Calculated properties

MnTiO3-II, bismuth substituting for titanium, 1 in 8 | DFT (PBEsol) | lattice parameter a: 5.146 Å | length of lattice vector c: 14.02 Å | doped-site bond distance d_avg, averaged over the 6 nearest neighbours: 2.302 Å | volume change per atom: 3.104 %
Al2PAs (space group R3m), germanium substituting for aluminum (next to 3 As and 1 P), under +0.5% of biaxial strain in the (0001) plane ({111} on the underlying cubic axes), 1 in 14 | PET-OMat-S+D3(BJ) (machine-learned potential) | ΔE_sub: 1.17 eV